ωB97M-V/SMD//B3LYP-D4 run on transition state in the aqueous oxidation of the Si-Sb bond of Si(OH)3-SbH2 (a cluster model of antimony-doped silicon) by peracetic acid, 3 further explicit waters, etchant at 1 mol/L, one-step oxidation; at this point: Si-O forms, Sb-O forms, Si-Sb breaks, O-O breaks and H transfer finished: Wiberg bond index (WBI) for the Si-Sb bond to the departing group = 0.85, charge of the central Si in Knizia's intrinsic atomic orbital scheme = 1.52 e, leaving Sb atom charge (IAO) = 0.09 e, Wiberg bond order (WBO) of the forming silicon–oxygen bond = 0.31
ωB97M-V/SMD//B3LYP-D4 run on second transition state in the aqueous oxidation of the Si-Sb bond of Si(OH)3-SbH2 (a cluster model of antimony-doped silicon) by H2O2, 3 further explicit waters, etchant at 1 mol/L, multistep oxidation; at this point: Sb-O forms, Si-Sb breaks, O-O breaks and H transfer finished: Wiberg bond index (WBI) for the Si-Sb bond to the departing group = 0.61, charge of the central Si in Knizia's intrinsic atomic orbital scheme = 1.63 e, leaving Sb atom charge (IAO) = 0.05 e